VSe (vanadium monoselenide) (P6<sub>3</sub>/mmc) (+1% uniaxial strain along [0001]) was studied in PBEsol+DMFT (remark: not the ground state), where its long-time d-shell moment in the paramagnet (maximum over sites) equals 2.954 μB and its largest instantaneous d-electron local moment equals 3.103 μB.
TaVWRu (P4mm) was studied in WC, where its average DOS within approximately ±0.2 eV of the Fermi level equals 0.528 states/eV per atom and its mean Fermi speed equals 3.265 10⁵ m/s.
AlMg<sub>3</sub>N<sub>3</sub> (P4/mmm) was studied in DFT (PBEsol), where its elastic stiffness constant C<sub>33</sub> equals 238.6 GPa, its elastic stiffness constant C<sub>44</sub> equals 12.26 GPa and its ν<sub>VRH</sub> equals 0.361.
GeSi5 (C2/m) (on the lattice of SnSi5) was studied in DFT (PBEsol) (remark: without LO-TO splitting), where its highest Γ-point phonon frequency equals 457 cm⁻¹.
Mg<sub>4</sub>KSb<sub>3</sub> (P4/mmm) was studied in r2SCAN+SOC, where its conduction-band effective mass equals 0.40 m_0.
InPd<sub>2</sub>Gd (Fm-3m) (+2% biaxial strain in the (001) plane, other dimensions held) was studied in HSE06 hybrid DFT (remark: without LO-TO splitting), where its highest Γ-point phonon frequency equals 130 cm⁻¹.
Nb<sub>4</sub>AsP<sub>3</sub> (Pmm2) (-4.5% biaxial strain in the (001) plane) was studied in r2SCAN meta-GGA, where its unit-cell edge length a equals 3.209 angstrom, its unit cell dimension b equals 3.225 angstrom, its c-axis lattice parameter equals 12.09 angstrom, its calculated density equals 7.158 g/cm³, its mean nearest-neighbour (NN) spacing equals 2.505 angstrom and its shortest center-to-vertex distance in the P coordination polyhedron equals 2.493 angstrom.
Within MACE-MPA-0 (machine-learned potential), GaNi<sub>2</sub>Ag (P4/mmm) (remark: without LO-TO splitting) is found to have a highest Γ-point phonon frequency of 229 cm⁻¹.
Na<sub>2</sub>KCsS<sub>2</sub> (P4mm) was studied in DFT (PBEsol), where its formation energy per atom equals -1.08 eV atom⁻¹.
CaSrNBr (P6<sub>3</sub>mc) (on the lattice of SrCaNI) was studied in DFT (PBEsol) (remark: without LO-TO splitting), where its highest Γ-point phonon frequency equals 429 cm⁻¹.
Within SevenNet-0 (machine-learned potential), MgPbSSe (C2/m) (remark: without LO-TO splitting) is found to have a highest Γ-point phonon frequency of 228 cm⁻¹.
GaKF<sub>3</sub> (P-1) was studied in HSE06 hybrid DFT, where its calculated E<sub>g</sub> equals 6.19 eV.
Within HSE06 hybrid DFT, CuCo<sub>3</sub> (P4/mmm) (remark: doubtful: the run may have ended in a false, metastable or unconverged electronic or spin state) is found to have a lowest optical phonon frequency at Γ (imaginary shown as negative) of -221.6 cm⁻¹.
Ag2Al3 (P-3m1) was studied in DFT (PBEsol), where its atomic volume equals 17.5 Å3/atom.
Within r2SCAN meta-GGA, Au<sub>2</sub>Ni<sub>4</sub>MnMgN<sub>2</sub> (I4/mmm) (-3% biaxial strain in the (100) plane) (remark: not the ground state) is found to have a lowest optical phonon frequency at Γ (imaginary shown as negative) of 72.32 cm⁻¹.
InAlN2 (R3m) (+3% biaxial strain in the (10-10) plane) was studied in r2SCAN meta-GGA, where its strain energy per atom equals 22.82 meV/atom and its avg. in-plane stress (+ = tension) equals 9.281 GPa.